First-principles data

Within DD-PBE0 on r2SCAN geometries, an extra Na atom in amorphous La2O3 (charge +1, Fermi level at mid-gap, mean over cells' lowest sites) (remark: not checked against measurements; a learned potential made the glass; the glass settled further in some cells) is found to have a dissolution energy with respect to a free Na atom of -2.48 eV.